Simulation summary

When a 2D form of PbGeS3 (P2_1/c, #14) (1L) is calculated with rev-vdW-DF2, the E_vac − E_CBM is 3.96 eV.
We ran r²SCAN on the (001) face of ordered Ge0.5Si0.5O2 (P2/c, #13) (9.3 Å thick) and found that its E_vac − E_CBM is 3.64 eV.